DFT results

At the r2SCAN with a full core hole level, an O atom (neighbours Ga at 1.90 Å (which has 4 O), Zn at 2.05 Å (4 O), In at 2.16 Å (5 O), In at 2.30 Å (6 O)) in amorphous InGaZnO4 (defect-free, quenched sample 3, 1 eV broadening, energy scale calibrated to ZnO's measured peak) (remark: not checked against measurements; a learned potential made the glass) shows an O K-edge σ_abs at peak 1 of 3 of 1.30 Mb, a X-ray absorption cross-section σ at the 2nd of 3 O K-edge peaks of 0.88 Mb and a σ_abs at the 3rd of 3 O K-edge peaks of 0.38 Mb.